We ran mBJ on SiSn (space group P63mc) (+3% biaxial strain in the (0001) plane) and found that its calculated band gap is 0.28 eV.
When ScHfGa4 (space group F-43m) is calculated with PBEsol (remark: without LO-TO splitting), the ω_max(Γ) is 310 1/cm.
When CO2 (space group P42/mnm) (at 1.5 GPa) is calculated with HSE06+D3, the calculated band gap is 8.40 eV.
We ran LDA (VWN) on TiCo (space group Pm-3m) (-1.2% uniaxial strain along [111]) (remark: doubtful) and found that its magnetic moment is 0.00 μB/atom.